Computed values

When Cs$_{2}$ErAlO$_{4}$ (space group #82) is calculated with PBE0 (remark: 4f moments left out), the net moment is 0.00 μB per atom.